Compound  Symmetry  Functional  Result
Ru₄TiV₃  Pmmm  r2SCAN  resistivity times mean free path along worst axis 12.4 ×10⁻¹⁶ Ω m²; spin polarisation of current 20 %
Br₆Ga₃Y  P2₁/c  r2SCAN+rVV10  nearest neighbours (Y–Br) 2.79 Å; nearest neighbours (Ga–Br) 2.90 Å